With PBE0-D3(BJ)/SMD//B3LYP-D4 with 12 explicit outer waters, we obtain for the aqueous equilibrium [Hf(H2O)8]⁴⁺ ⇌ [Hf(OH)(H2O)7]³⁺ + H⁺ (remark: the same calculation in ωB97M-V/SMD missed its lab check; the method's mean absolute error on like measurements is 2.2 log units) a pKa (25 °C) of 0.4.

With ωB97M-V/SMD//B3LYP-D4 with 12 explicit outer waters, we obtain for the aqueous equilibrium [Bi(C3H4N2)(H2O)7]³⁺ ⇌ [Bi(C3H4N2)(OH)(H2O)4]²⁺ + 2 H2O + H⁺ (ligand, in any protonation state: pyrazole) (remark: this method missed its lab check; the method's mean absolute error on like measurements is 1.6 log units) a pKa (25 °C) of 3.2 and a ΔrG° at 25 °C of 18.4 kJ/mol.

With r2SCAN-D4/SMD//B3LYP-D4 with no outer waters and a literature proton hydration energy, we obtain for the aqueous equilibrium [CoCl2(H2O)4]⁺ ⇌ [CoCl2(OH)(H2O)3] + H⁺ (remark: the same calculation in ωB97M-V/SMD missed its lab check; the method's mean absolute error on like measurements is 4.0 log units; a closed shell was kept, though an open one is lower) a pKa (25 °C) of 0.5.

With PBE0-D3(BJ)/SMD//B3LYP-D4 with no outer waters and a literature proton hydration energy, we obtain for the reaction [WF₅(OH)](aq) ⇌ [WOF₅]⁻(aq) + H⁺(aq) (remark: the same calculation in ωB97M-V/SMD missed its lab check; the method's mean absolute error on like measurements is 4.1 log units) a pKa (25 °C) of -15.7.